crystal  system  theory  remark  quartet–doublet electronic energy gap (EQ − ED) [eV]
gaseous PtOBr  name: bromooxoplatinum  PBE0-D3(BJ)//ωB97X-D3(BJ)  a ground state's spin is unsure  0.05